{"formula": "rutile TiO2 with 3 Ga for Ti and 1 interstitial Ga in 16 formula units", "case": "lowest arrangement found, stress-free, space group P1", "xc": "r2SCAN+rVV10", "remark": "not checked against measurements; the rutile cell can't hold a distortion that may lower it", "maximum Ti displacement from the ideal position [angstrom]": 0.41, "maximum O displacement from the ideal position [angstrom]": 0.23}
{"formula": "quartz (silica)", "sg": "P3_221", "case": "Al-F pair (Al_Si–F_i), charge -1, spin 1/2, about C1 symmetry, nucleus: F with 1 Si at 1.75 Å and 1 O at 1.99 Å, part of the defect, 1.99 Å from the atom with the most spin", "xc": "r2SCAN on HSE06 geometries", "remark": "in a test radical the isotropic part was over 25% off the all-electron value", "¹⁹F isotropic hfc constant [MHz]": 368, "b(¹⁹F) in A∥ = a + 2b [MHz]": 504}
{"formula": "S_Al defect in the first atomic plane of the Al-terminated (001) facet of θ-CuAl2", "xc": "rev-vdW-DF2", "remark": "this method missed its lab check on pure metals; metastable, as the impurity lies lower away from the site", "substitution energy ΔE_sub (S reservoir: H2S gas minus H2, Al reservoir: solid Al) [eV]": -0.68, "segregation energy relative to the equivalent site 4.7 Å below the surface (negative if this site is favored) [eV]": -1.10}
{"formula": "hexagonal SiC (silicon carbide)", "sg": "P6_3mc", "case": "interstitial H at the C core of the basal 90° Shockley partial, 4H polytype, Burgers vector 1/3⟨1-100⟩, line along ⟨11-20⟩, glide plane (0001), core structure: glide set, with the single-period reconstruction, one defect per 12.3 Å of line", "xc": "r2SCAN meta-GGA", "remark": "this method missed its lab check in Si; the clean core has a lower form, which was corrected for", "defect–dislocation interaction energy, attraction counted as positive, Fermi energy 0.51 eV above the valence band edge [eV]": 1.47, "defect–dislocation interaction energy, attraction counted as positive, Fermi energy 2.07 eV above the valence band edge [eV]": 2.01}
{"formula": "otherwise clean Si(001)-2×1", "case": "reaction In(CH3)2* → InCH3* + CH3* (decomposition of an adsorbed fragment; the group's CH3 moves to a surface Si atom that is three or more bonds from its site, and its In atom bonds to a surface Si atom that is two bonds from its site) at the two atoms of one dimer (Si-In(CH3)2 and Si-CH3), 2.36 nm² cell", "xc": "transition-state theory on rev-vdW-DF2//r2SCAN+rVV10", "remark": "r2SCAN+rVV10 missed its lab check on barriers; the path was followed in a higher electronic state; the surface rearranged as it relaxed", "log10 of the rate coefficient for crossing the barrier, in s⁻¹, at 400 °C": 10.9, "log10 of the rate coefficient for crossing the barrier, in s⁻¹, at 600 °C": 11.4, "log10 of the rate coefficient for crossing the barrier, in s⁻¹, at 800 °C": 11.6, "log10 of the rate coefficient for crossing the barrier, in s⁻¹, at 1000 °C": 11.8}
{"formula": "monoclinic ZrO2 of space group P21/c doped with Gd (6.25% of cation sites) and Si (3.12% of cation sites), compensated by vacancies on 1.56% of O sites", "case": "zero stress, one Zr29Gd2SiO63 special quasirandom structure (SQS)", "xc": "r2SCAN meta-GGA", "remark": "not checked against measurements", "average ion-clamped dielectric constant ε∞": 4.70}
{"formula": "amorphous Al2O3 with 7.2 OH per nm²", "case": "reaction [C2H5O]* + MoF6 → F* + [C2H5O]MoF5 at a full inhibitor layer of ethanol (bound by EtOH + OH* → C2H5O* + H2O; 5.4 per nm²), 1.11 nm² cell, gas at 10 Pa", "xc": "transition-state theory on optB88-vdW//r2SCAN+rVV10", "remark": "not checked against measurements; a higher saddle may lie on the way; from a constrained structure, not a true saddle; one patch of a glass that a learned potential made; the slab has a lower form; with estimated vibrations", "log10(r_net / s⁻¹) per site at 250 °C, competing reactions neglected": 2.5, "log10(r_net / s⁻¹) per site at 400 °C, competing reactions neglected": 1.7, "log10(r_net / s⁻¹) per site at 550 °C, competing reactions neglected": 1.2}
{"formula": "gas-phase dissociative ionization e⁻ + GaCl(NMe2)2 → GaCl(NMe2) + NMe2⁺ + 2 e⁻", "xc": "r2SCAN-D4//ωB97X-D3(BJ)", "remark": "not checked against measurements; a ground state's spin is unsure; the ion is taken intact, though it has a lower isomer", "thermochemical onset at 0 K [eV]": 11.43}